DFT results

We ran GGA-PBEsol on the (100) surface of BaSrBi (Imm2) (5.1 Å film) and found that its calculated band-gap energy is 0.19 eV.